Crystal & System & Theory & Remark & Al 2p3/2 core ionization energy (relative to the vacuum level of the surface with no adsorbate, calibrated using one experimental peak) [eV] \\
\hline
OH-terminated amorphous Al2O3 (7.2 OH nm⁻²) & surface Al atom (bonded to 4 O; 3.0 Å below the adsorbate-free surface's top heavy atom) beside reacted ZrCp(NMe2)3 (turned into C11H24N3Zr (with H from the slab, on O)), surface concentration Γ = 0.45 nm⁻² & HSE06 ΔSCF on r²SCAN+rVV10 geometries & its lab check passed, but had no case like this; one small patch, and a learned potential made the glass; the surface is metastable, as it has a lower form; its calibration, in a metal, may not carry over; other products may be lower & 79.35 \\